Fe14AlGe in Cmmm, orthorhombic, interstitial N atom
functional: DFT (r2SCAN)
binding energy of a single interstitial N atom: 0.26 eV
excess volume of the cell with one added N atom over the pristine cell: 7.4 Å^3
change in total magnetization of the cell upon insertion of one N atom: 0.31 Bohr magnetons

Ta3Ru5B2 in P4/mbm, interstitial N
functional: DFT (r2SCAN)
binding energy of a single interstitial N atom: -0.53 eV
excess volume of the cell with one added N atom over the pristine cell: 7.2 Å^3
change in total magnetization of the cell upon insertion of one N atom: 0.00 Bohr magnetons

Mg4Cu in I4/m, tetragonal, interstitial N atom
functional: DFT (r2SCAN)
binding energy of a single interstitial N atom: 1.46 eV
excess volume of the cell with one added N atom over the pristine cell: -4.2 Å^3
change in total magnetization of the cell upon insertion of one N atom: 0.00 Bohr magnetons

Cd7ZnTe8 in F-43m, interstitial N
functional: r²SCAN+rVV10
binding energy of a single interstitial N atom: -3.32 eV
excess volume of the cell with one added N atom over the pristine cell: 9.4 Å^3
change in total magnetization of the cell upon insertion of one N atom: 1 Bohr magnetons

V5Al2C3 in R-3m, rhombohedral, interstitial N atom
functional: DFT (r2SCAN)
binding energy of a single interstitial N atom: 0.80 eV
excess volume of the cell with one added N atom over the pristine cell: 5.3 Å^3
change in total magnetization of the cell upon insertion of one N atom: 0.00 Bohr magnetons

V3GaC2 in P6_3/mmc, hexagonal, interstitial N atom
functional: DFT (r2SCAN)
binding energy of a single interstitial N atom: -0.56 eV
excess volume of the cell with one added N atom over the pristine cell: 5.7 Å^3
change in total magnetization of the cell upon insertion of one N atom: 0.00 Bohr magnetons

τ4-FeAl3Si2 in Pbcn, orthorhombic, interstitial N atom
functional: DFT (r2SCAN)
binding energy of a single interstitial N atom: 0.91 eV
excess volume of the cell with one added N atom over the pristine cell: 4.6 Å^3
change in total magnetization of the cell upon insertion of one N atom: 0.00 Bohr magnetons

Sc3C4 in P4/mnc, tetragonal, interstitial N atom
functional: DFT (r2SCAN)
binding energy of a single interstitial N atom: 0.69 eV
excess volume of the cell with one added N atom over the pristine cell: 5.2 Å^3
change in total magnetization of the cell upon insertion of one N atom: 0.00 Bohr magnetons

aluminum orthotantalate (AlTaO4) in C2/m, monoclinic, interstitial N atom
functional: DFT (r2SCAN)
remark: with one O atom pushed out of its site
binding energy of a single interstitial N atom: -3.73 eV
excess volume of the cell with one added N atom over the pristine cell: 4.0 Å^3

In3GaBi4 in P-43m, interstitial N
functional: r²SCAN+rVV10
remark: for that concentration alone, with the framework broken
binding energy of a single interstitial N atom: -1.35 eV

Pt3Si2 in Cmcm, orthorhombic, interstitial N atom
functional: DFT (r2SCAN)
binding energy of a single interstitial N atom: -0.87 eV
excess volume of the cell with one added N atom over the pristine cell: 6.9 Å^3
change in total magnetization of the cell upon insertion of one N atom: 0.00 Bohr magnetons

Hf4CN3 in R-3m, rhombohedral, N self-interstitial
functional: DFT (r2SCAN)
binding energy of a single interstitial N atom: -2.00 eV
excess volume of the cell with one added N atom over the pristine cell: 13.5 Å^3
change in total magnetization of the cell upon insertion of one N atom: 0.00 Bohr magnetons